the Ruddlesden-Popper phase Sr$_2$TiO$_4$ ((001) film clamped to the lattice of SrMoO3, space group Fmm2) was studied in PBEsol (remark: not checked against measurements; its symmetry isn't settled), where its softest optical mode frequency at Γ (28 atoms per cell, LO-TO splitting not included) equals 25 cm^-1 and its highest optical phonon frequency at q = 0 (28-atom cell, no non-analytical correction) equals 761 cm^-1. a 5-atom Rh cluster on monolayer MoS2 (lowest heaped or upright form) was studied in r2SCAN+rVV10, where its smallest Rh-Rh separation within the cluster equals 2.53 Å, its nearest-neighbour distance to surface S equals 2.17 Å, its net Bader charge of the cluster equals 0.68 e, its m$_s$ of the cluster (Hirshfeld, net) equals 4.0 μB and its cluster adhesion energy referenced to the unrelaxed gas-phase cluster in its supported shape (positive means bound) equals 8.25 eV. Within r2SCAN+rVV10, the reaction Ru(EtCp)2 → Ru(EtCp)* + EtCp* (Ru(EtCp)2 = bis(ethylcyclopentadienyl)ruthenium) at a full inhibitor layer of 3-hexyne (bound by hexyne → C6H9* + ½ H2; 3.3 per nm²) on bare Mo(110) surface (1.54 nm² cell) (remark: not checked against measurements; from a constrained structure, not a true saddle; the inhibitors move aside, over an unknown barrier) is found to have a transition-state level, with the zero of energy at the separated reactants of 5.52 eV, a reaction barrier from the adsorbed state of 6.34 eV and a ΔE$_{TS}$, inhibited minus uninhibited surface, each at its best site of 8.01 eV. an Ga3≡As• dangling bond near the HfO$_2$/GaAs(110) interface (1.3 Å into the GaAs from interface 1, the upper (110) face of GaAs against HfO2, total charge 0, reaction: As• + H2 → As-H + H) was studied in RPBE (remark: one path at one site in one model; the released atom ends up bonded, not free; an end point may not be fully relaxed; no saddle lies above both ends; not checked against measurements), where its energy of the transition state relative to the neutral passivated site alone and a free H atom equals -0.67 eV. the dissociation of adsorbed BCl$_2$ into adsorbed BCl and Cl on B-precovered Ru(0001) (23.6 B atoms per nm²) (1.02 nm² cell) was studied in rev-vdW-DF2 (remark: this method missed its lab check on clean surfaces' barriers; the layer has a lower arrangement that the search missed; the barrier may be too high, as the path starts above the reactants' lowest state; the surface itself rearranges; the layer rearranges into a lower form than its reference; the search may have missed a lower arrangement of the layer), where its forward activation barrier from the adsorbed reactant equals 0.59 eV and its coverage-induced shift of the transition-state energy from its clean-surface value, both relative to the gas phase equals 0.78 eV. the gas-phase dissociative ionization e⁻ + SnF4(SMe2) → SnF4 + Me2S⁺ + 2 e⁻ was studied in PBE0-D3(BJ)//ωB97X-D3(BJ) (remark: not checked against measurements), where its thermochemical onset at 0 K equals 9.46 eV. Within r2SCAN, an O atom (bonded to 3 In; 3.54 Å from the defect) at interstitial H (charge -1; as a hydroxyl; nearest metals In at 2.6 Å, In at 2.6 Å, In at 2.8 Å, In at 2.9 Å and In at 3.0 Å) in amorphous mixed oxide of indium, gallium and zinc in the atomic proportions 10:1:1 (remark: such values missed their lab check; a learned potential made the glass; it may ionize in a larger cell; metals trap two of the electrons, and in HSE06 such forms are almost never as stable as charge +1; includes a lasting rearrangement of the glass) is found to have a ¹⁷O quadrupolar coupling constant C_Q of 1.59 MHz and an electric-field-gradient (EFG) asymmetry η of 0.69. A silver substitutional on zinc (Ag$_{Zn}$) in wurtzite ZnO in P6$_3$mc (charge +1, spin 1, about Cs symmetry, nucleus: Zn with 4 O at 1.95 to 1.99 Å, 3.17 Å from the atom with the most spin, mean of 2 alike) was studied in DD-PBE0 on HSE06 geometries, where its quadrupole coupling constant of ⁶⁷Zn equals 7.96 MHz and its net unpaired spin inside the atomic Voronoi polyhedron equals 0.007 electrons.